4H-SiC, Cl_C defect, on the 2b site with 4 Si neighbours at a mean 1.88 Å by HSE06 (remark: the host's gap may be too narrow) -> ε(3+/2+) − E_v 1.81 eV, E_c − ε(3+/2+) 1.33 eV, ε(0/1-) − E_v 2.79 eV, E_c − ε(0/1-) 0.35 eV
HfO2 (Pca2_1), Ti_Hf defect, in its lowest form at each charge by r²SCAN (remark: not checked against measurements) -> ε(0/1-) − E_v 3.28 eV, linear pressure coefficient of ε(0/-1) − E_VBM 17 meV/GPa, rate of change with pressure of E_C − E_T for the (0/-1) level -6 meV/GPa